First-principles data

FeTaO4 (space group Cmmm); LDA+U (remark: not the ground state); net spin moment 0.83 μB per atom
TiSi2GeO8 (space group P-1, #2), at 8 GPa; r²SCAN; lattice constant a 4.312 Å; b-axis lattice constant 5.092 Å; c-axis lattice parameter 5.102 Å; D_calc 4.919 g cm⁻³; average nearest-neighbor distance 1.781 Å; d_min(Si–first shell) 1.740 Å